First-principles data

Pt substituting for In in delafossite CuInO2 [R-3m] (1 in 7) was studied in TPSS (remark: doubtful: it includes the strain energy of another functional's geometry), where its substitutional energy equals 3.79 eV.